Calculated properties

The reaction Hf(NEtMe)4 → HfC12H32N4(H)* (in which the surface's O-H bond parts, with what it took from the surface in brackets; Hf(NEtMe)4 = tetrakis(ethylmethylamido)hafnium) at a full inhibitor layer of aniline (bound by aniline + OH* → C6H6N* + H2O; 4.2 per nm²), less one molecule per cell, on a-HfO₂ slab with 6.7 surface OH per nm² (lateral cell area 1.19 nm², under 10 Pa of gas) was studied in transition-state theory on r2SCAN+rVV10 (remark: not checked against measurements; crowded by its periodic images; one patch of a glass that a learned potential made; with estimated vibrations), where its activation energy of the reaction from the adsorbed state, from the local Arrhenius slope at 250 °C equals 0.10 eV, its log10(A / s⁻¹) for the reaction from the adsorbed state at 250 °C equals 11.1, its log10 of the forward rate constant from the adsorbed state (s⁻¹) at 250 °C equals 10.1 and its log10 of the one-way (forward) rate per site in s⁻¹ at 250 °C, with no reverse reaction equals 2.0.